Formula  Space group  System  Functional  Remark  Result
CsZnAgS2  Cmme, orthorhombic  -  HSE06 hybrid DFT  -  median energy of the optical transitions 7.097 eV
ZrNb2VN4  Pmm2  Sb substituting for Nb (site 1 of 2), 12.5% Sb  SCAN+rVV10  -  density of states within about 0.4 eV of the Fermi level 0.347 states/eV per atom
In2AlAsSb2  P3m1, trigonal  neutral antisite Al on the Sb sublattice (Al(Sb)) (site 2 of 4), 36-atom cell, chemical potentials of the pure elements  r2SCAN meta-GGA  -  defect formation energy 1.7 eV
MgLa2CoO6  R-3, rhombohedral  Co-site Ir (Ir(Co)), 1/4 substitution  r2SCAN meta-GGA  -  substitution energy 0.8 eV
AgBiSnS4  Imma, orthorhombic  Sn-site Ti (Ti(Sn)), 1/4 substitution  r2SCAN+rVV10  -  calculated gap between filled and empty levels 0.184 eV
MgPdAuZn  F-43m, cubic  -  PET-OMat-S (machine-learned potential)  -  lowest optical phonon at the zone centre (negative if imaginary) 85.92 cm⁻¹
ZrNi4P2  P42/mnm  (001) surface, 8.9 Å film  MACE-MPA-0 (machine-learned potential)  -  surface energy 2.0 J/m²
Cd3ZnSe3Te  R3m  -  SCAN  -  calculated widest gap near the Fermi level 0.898 eV; calculated gap between filled and empty levels 0.898 eV
SrB2MnO6  R-3, rhombohedral  O-site Se (Se(O)), 1/24 substitution  DFT (PBEsol)  -  net spin moment of the cell 12 μB; largest spin moment on one atom 2.562 μB
Ti3RhPt2  -  thin film exposing the (110) face, t_film ≈ 8 Å, surface ∥ parent {110}_tet  HISS  -  work function 4.3 eV
In3BiTe4  I4/mmm, tetragonal  neutral antisite Bi on the In sublattice (Bi(In)) (site 2 of 2), 32-atom cell, chemical potentials of the pure elements  PET-OMat-S (machine-learned potential)  -  defect formation energy 0.2 eV
Ca3Bi2Sb  P63/mcm, hexagonal  Ca-site Ti (Ti(Ca)), 8.33% Ti doping  r2SCAN meta-GGA  doubtful: the k-mesh, or the interpolation on it, may be too coarse  lattice constant a 8.264 Å; lattice constant c 6.707 Å; mean distance from the doped site to its 6 nearest neighbours 2.983 Å; change in volume per atom -3.247 %
SrPdSb  -  (11-20) film, about 9 Å thick (on the ordered crystal's own axes), with As for the outermost Sb  HSE06 hybrid DFT  -  work function 3.7 eV
Mn3Sn  -  thin film exposing the (10-10) face, ≈9-Å-thick layer  HSEsol  -  calculated band gap 0.0 eV
orthorhombic TlO4Cl(001)  -  3.7 Å thin film  DFT (PBEsol)  -  calculated smallest direct gap 4.597 eV
Hf4PtS10  C2/m, monoclinic  -  N12-SX  -  calculated smallest direct gap 2.130 eV
La5PdCu2  Fmmm, orthorhombic  Pd-site Zn (Zn(Pd)), 1/4 substitution  HSE06 hybrid DFT  -  density of states within about 0.4 eV of the Fermi level 0.976 states/eV per atom
MnAu2  Pnma, orthorhombic  Mn-site Mo (Mo(Mn)), 1/8 substitution  r2SCAN meta-GGA  doubtful: it includes the strain energy of another functional's geometry  substitution energy 1.9 eV
cubic indium digermanate  -  Ge-site B (B(Ge)), 1/8 substitution  DFT (PBEsol)  -  net spin moment of the cell 1 μB; largest spin moment on one atom 0.274 μB
MgGa2HfO6  R3, rhombohedral  Mg-site Li (Li(Mg)), 1/4 substitution  r2SCAN meta-GGA  -  lattice constant a 5.129 Å; lattice constant c 13.79 Å; mean distance from the doped site to its 6 nearest neighbours 2.142 Å; change in volume per atom 0.032 %
Cu2SiSe4  I-42m, tetragonal  -  r2SCAN meta-GGA  -  lattice constant a 5.436 Å; lattice constant c 10.46 Å
Ti4CrN5(001)  I4/mmm, tetragonal  10.4 Å thin film  r2SCAN meta-GGA  not the ground state  work function 2.7 eV
Hf2Ta3V2C7  R3m, rhombohedral  C-site P (P(C)) (site 3 of 7), 4.76% P doping  r2SCAN meta-GGA  -  lattice constant a 3.172 Å; lattice constant c 53.51 Å; mean distance from the doped site to its 6 nearest neighbours 2.425 Å; change in volume per atom 2.121 %
Mg2AgInS4  Fmm2  -  GW (G₀W₀@r2SCAN)  -  median energy of the optical transitions 7.815 eV
InGaSe2  C2/m, monoclinic  nanosheet, layer count 1  r2SCAN+D3(BJ)  -  energy of formation -0.6 eV per atom
Hf3NbN4(11-20)  R-3m, rhombohedral  4.7 Å thin film  HISS  -  work function 3.5 eV
Ta3NbW4  Pmmm, orthorhombic  Ta-site Sc (Sc(Ta)) (site 1 of 2), 16.7% Sc doping  rev-vdW-DF2  -  density of states within about 0.4 eV of the Fermi level 0.885 states/eV per atom
HfZrBi  Pnma, orthorhombic  Bi-site Pb (Pb(Bi)), 1/8 substitution  r2SCAN+SOC  -  density of states within about 0.4 eV of the Fermi level 0.760 states/eV per atom
AlPSiS  P3m1, trigonal  nanosheet, 3L  r2SCAN+D3(BJ)-ATM  -  calculated band gap 0.3 eV
MgFeRhPt(110)  F-43m, cubic  4.3 Å thin film  HSE06 hybrid DFT  -  net moment 1.2 μB per atom
NbCr2Se2S4  Cm, monoclinic  -  PBEsol+DMFT  -  largest lasting moment of a d shell in the paramagnet 2.793 μB; largest instantaneous moment of a d shell 3.116 μB
Cd2HgTe3  P-4m2, tetragonal  neutral missing Cd atom (v(Cd)) (site 2 of 3), 24-atom simulation cell  BLYP  doubtful  net spin moment of the cell 0.286 μB; largest spin moment on one atom 0.032 μB